First-principles data

formula  functional  remark  result
reaction Ir(CH2CHCHCH2)(Cp)* → Ir(CH2CHCHCH2)* + (Cp)* on Ir(111)  harmonic transition-state theory on rev-vdW-DF2  this method missed its lab check on barriers; the saddle is mainly another motion than the bond's breaking  base-10 logarithm of the forward reaction rate constant in s⁻¹ at 200 °C 6.1; base-10 logarithm of the forward reaction rate constant in s⁻¹ at 300 °C 7.3; base-10 logarithm of the forward reaction rate constant in s⁻¹ at 400 °C 8.1; lg(k$_{rev}$/s⁻¹) at 300 °C, site-normalised, unit coverages -18.7; log10 of the reactive uptake coefficient per gas-surface collision at T = 300 °C -2.0
reaction MoCp2* → Mo(cyclo[CCHCHCHCH])(Cp)* + H* on Mo(321)  harmonic transition-state theory on RPBE//rev-vdW-DF2  -  base-10 logarithm of the forward reaction rate constant in s⁻¹ at 200 °C 9.3; base-10 logarithm of the forward reaction rate constant in s⁻¹ at 300 °C 10.1; base-10 logarithm of the forward reaction rate constant in s⁻¹ at 400 °C 10.6; lg(k$_{rev}$/s⁻¹) at 300 °C, site-normalised, unit coverages 0.4
reaction MoF5* + SiCl3* → MoF4* + SiCl3F* on Si-terminated hexagonal MoSi2(10-11)  harmonic transition-state theory on RPBE//rev-vdW-DF2  the surface itself rearranges; further bonds break past the saddle  log10 of the forward rate constant in site⁻¹ s⁻¹ at 200 °C and unit coverages -0.5; log10 of the forward rate constant in site⁻¹ s⁻¹ at 300 °C and unit coverages 1.9; log10 of the forward rate constant in site⁻¹ s⁻¹ at 400 °C and unit coverages 3.7; lg(k$_{rev}$/s⁻¹) at 300 °C, site-normalised, unit coverages -3.8
AlCl₃(ads) → AlCl₂(ads) + Cl(ads) on Al₃Sc(111) with mixed Al/Sc termination  harmonic transition-state theory on r2SCAN+rVV10//rev-vdW-DF2  the same calculation in rev-vdW-DF2 missed its lab check on barriers  base-10 logarithm of the forward reaction rate constant in s⁻¹ at 200 °C 11.3; base-10 logarithm of the forward reaction rate constant in s⁻¹ at 300 °C 11.5; base-10 logarithm of the forward reaction rate constant in s⁻¹ at 400 °C 11.7; lg(k$_{rev}$/s⁻¹) at 300 °C, site-normalised, unit coverages 9.2; log10 of the reactive uptake coefficient per gas-surface collision at T = 300 °C 0.0